Calculated properties

Mg₂AuAg (I-4m2, no. 119)
functional: OFR2
formation energy from the elements: -0.4 eV atom⁻¹

TiWCu (P4/nmm, no. 129)
functional: LAK
remark: doubtful: it includes the strain energy of another functional's geometry
formation energy from the elements: -0.1 eV atom⁻¹